* YCr₂Ga₂C [P4/mmm, #123]: HSE06 K_0 124 GPa
* AlZrZn₂ [P4/mmm, #123]: PBEsol K_0 102 GPa
* In₈Bi₃P₅ [I-4m2, #119]: PBEsol K_0 51 GPa
* V₅Pt [Cmmm, #65]: PBEsol K_0 228 GPa
* Ag₂HgSiSeTe₃ [Cm, #8]: PET-OMat-S (machine-learned potential) K_0 29 GPa
* Cr₂NiPt₅ [I4/mmm, #139]: PBEsol K_0 254 GPa
* LaPtAl4Ge2 [R-3m]: SevenNet-l3i5 (machine-learned potential) K_0 90 GPa
* Ag2GeSSe2 [Imm2]: PBEsol K_0 55 GPa
* CsMgAuSe₂ [P2/c, #13]: SevenNet-l3i5 (machine-learned potential) K_0 17 GPa
* MoPt₃Zn₂ [P4/mmm, #123]: PET-OMat-S (machine-learned potential) K_0 192 GPa
* ordered LiTaSe₀.₅S₁.₅ [P3m1, #156]: PET-OMat-S (machine-learned potential) K_0 80 GPa
* MgNb2B6 [P6/mmm]: r2SCAN K_0 252 GPa
* Zr₃Ir₂CuAl₃ [P-62m, #189]: PBEsol K_0 163 GPa
* MgAs₃P [Pc, #7]: BEEF-vdW K_0 46 GPa
* ordered Cd₀.₂Hg₀.₈S [I-4, #82]: Stillinger-Weber (force field) K_0 67 GPa
* Ga7NP3As3 [R3m]: PET-OMat-S (machine-learned potential) K_0 71 GPa
* LiAgGa₂Se₄ [I-4, #82]: HISS K_0 49 GPa
* BiInF6 [R-3]: PET-MAD-S 1.6 (machine-learned potential) (remark: doubtful: it relaxed to a cell whose proportions differ from the given one's by over 8%) K_0 17 GPa
* Ba₂Zn₂Sb₂O [P6₃/mmc, #194]: PET-OMAD-S (machine-learned potential) K_0 47 GPa
* Ta₂W₃C₂N₃ [P3m1, #156]: PBEsol K_0 382 GPa
* ordered AlP₀.₂₅As₀.₅Sb₀.₂₅ [I-4, #82]: PBEsol K_0 70 GPa
* BeCu₂SnS₄ [I-42m, #121]: PET-OMAD-S (machine-learned potential) K_0 81 GPa
* YScCu₂ [P4/mmm, #123]: PBEsol K_0 86 GPa
* LiHfIrPb [F-43m]: PBEsol K_0 143 GPa